First-principles data

SrLa$_{14}$Mg (space group #123) by r2SCAN meta-GGA -> La 5d electron count per atom (filled states) 2.4, normalized first moment of the occupied La 5d projected density of states about E$_{F}$ -0.85 eV, La 4f electron count per atom (filled states) 0.1, normalized first moment of the occupied La 4f projected density of states about E$_{F}$ -0.55 eV
Zr$_{3}$TeI$_{7}$ (space group #156) by r²SCAN+rVV10 -> Zr 4d electron count per atom (filled states) 2.9, Zr 4d-band center vs. VBM (occupied states) -2.51 eV, Te 5s electron count per atom (filled states) 1.8, Te 5s-band center vs. VBM (occupied states) -10.92 eV, Te 5p electron count per atom (filled states) 4.3, Te 5p-band center vs. VBM (occupied states) -2.44 eV
Ba2TiTe4 (space group P21/m) by r²SCAN+rVV10 -> Ba 5p electron count per atom (filled states) 6.0, Ba 5p-band center vs. VBM (occupied states) -13.12 eV, Ti 3d electron count per atom (filled states) 2.8, Ti 3d-band center vs. VBM (occupied states) -1.62 eV, Te 5s electron count per atom (filled states) 1.8, Te 5s-band center vs. VBM (occupied states) -10.08 eV
Pt$_{12}$Ga$_{3}$Sn (space group #123) by r2SCAN meta-GGA -> Sn 5s electron count per atom (filled states) 1.5, normalized first moment of the occupied Sn 5s projected density of states about E$_{F}$ -7.86 eV, Sn 5p electron count per atom (filled states) 2.5, normalized first moment of the occupied Sn 5p projected density of states about E$_{F}$ -5.28 eV
C12H8I4N2O2Ru (space group P-1) by r²SCAN+rVV10 -> C 2p electron count per atom (filled states) 2.5, C 2p-band center vs. VBM (occupied states) -5.73 eV, O 2p electron count per atom (filled states) 4.4, O 2p-band center vs. VBM (occupied states) -6.77 eV, I 5p electron count per atom (filled states) 5.2, I 5p-band center vs. VBM (occupied states) -1.64 eV
MgRh$_{2}$Ga$_{5}$ (space group #71) by r2SCAN meta-GGA -> Rh 4d electron count per atom (filled states) 8.5, normalized first moment of the occupied Rh 4d projected density of states about E$_{F}$ -2.90 eV, Ga 4s electron count per atom (filled states) 1.0, normalized first moment of the occupied Ga 4s projected density of states about E$_{F}$ -6.76 eV, Ga 4p electron count per atom (filled states) 2.1, normalized first moment of the occupied Ga 4p projected density of states about E$_{F}$ -4.18 eV
Cr4ZnGaN2 (space group P-6m2) by r2SCAN meta-GGA -> Cr 3d electron count per atom (filled states) 4.8, normalized first moment of the occupied Cr 3d projected density of states about E$_{F}$ -2.67 eV, Zn 3d electron count per atom (filled states) 10, normalized first moment of the occupied Zn 3d projected density of states about E$_{F}$ -7.14 eV, Ga 4s electron count per atom (filled states) 1.1, normalized first moment of the occupied Ga 4s projected density of states about E$_{F}$ -7.11 eV
Ti$_{2}$Co$_{2}$Sn (space group #65) by r2SCAN meta-GGA -> Ti 3d electron count per atom (filled states) 2.9, normalized first moment of the occupied Ti 3d projected density of states about E$_{F}$ -2.06 eV, Co 3d electron count per atom (filled states) 7.9, normalized first moment of the occupied Co 3d projected density of states about E$_{F}$ -2.17 eV, Sn 5s electron count per atom (filled states) 1.5, normalized first moment of the occupied Sn 5s projected density of states about E$_{F}$ -7.90 eV
Y$_{8}$AsP$_{4}$S$_{3}$ (space group #166) by r2SCAN meta-GGA -> Y 4d electron count per atom (filled states) 2.0, As 4s electron count per atom (filled states) 1.5, normalized first moment of the occupied As 4s projected density of states about E$_{F}$ -11.28 eV, As 4p electron count per atom (filled states) 4.0, normalized first moment of the occupied As 4p projected density of states about E$_{F}$ -3.08 eV, P 3p electron count per atom (filled states) 4.0
Y3Fe2Ge3 (space group Cmcm) by r2SCAN meta-GGA -> Y 4d electron count per atom (filled states) 2.1, normalized first moment of the occupied Y 4d projected density of states about E$_{F}$ -2.20 eV, Fe 3d electron count per atom (filled states) 6.7, normalized first moment of the occupied Fe 3d projected density of states about E$_{F}$ -2.63 eV, Ge 4s electron count per atom (filled states) 1.4, normalized first moment of the occupied Ge 4s projected density of states about E$_{F}$ -8.92 eV
TlAc$_{3}$O$_{3}$ (space group #12) by r²SCAN+rVV10 -> Ac 5f electron count per atom (filled states) 0.4, normalized first moment of the occupied Ac 5f projected density of states about E$_{F}$ -3.73 eV, O 2p electron count per atom (filled states) 4.6, normalized first moment of the occupied O 2p projected density of states about E$_{F}$ -4.50 eV
BaMg$_{5}$Au$_{3}$ (space group #63) by r2SCAN meta-GGA -> Ba 5p electron count per atom (filled states) 6.0, normalized first moment of the occupied Ba 5p projected density of states about E$_{F}$ -14.03 eV, Au 5d electron count per atom (filled states) 9.8, normalized first moment of the occupied Au 5d projected density of states about E$_{F}$ -4.98 eV
EuNi$_{9}$Si$_{2}$ (space group #141) by r2SCAN meta-GGA -> Si 3p electron count per atom (filled states) 3.0, normalized first moment of the occupied Si 3p projected density of states about E$_{F}$ -4.76 eV
La$_{2}$Au$_{15}$Sn$_{2}$ (space group #166) by r2SCAN meta-GGA -> Sn 5s electron count per atom (filled states) 1.6, normalized first moment of the occupied Sn 5s projected density of states about E$_{F}$ -7.22 eV, Sn 5p electron count per atom (filled states) 2.8, normalized first moment of the occupied Sn 5p projected density of states about E$_{F}$ -3.55 eV
La$_{2}$Pt$_{2}$In (space group #65) by r2SCAN meta-GGA -> In 5s electron count per atom (filled states) 1.3, normalized first moment of the occupied In 5s projected density of states about E$_{F}$ -5.45 eV, In 5p electron count per atom (filled states) 2.0, normalized first moment of the occupied In 5p projected density of states about E$_{F}$ -1.77 eV
Sr$_{2}$Ni$_{15}$Cu$_{2}$ (space group #166) by r2SCAN meta-GGA -> Ni 3d electron count per atom (filled states) 8.9, normalized first moment of the occupied Ni 3d projected density of states about E$_{F}$ -2.01 eV, Cu 3d electron count per atom (filled states) 9.8, normalized first moment of the occupied Cu 3d projected density of states about E$_{F}$ -2.89 eV